Calculated properties

In2GaAl2P5 (Cm, #8), neutral P vacancy (next to 2 Al and 2 Ga), 30-atom cell, from the pure elements / DFT (PBE) / formation energy 3.75 eV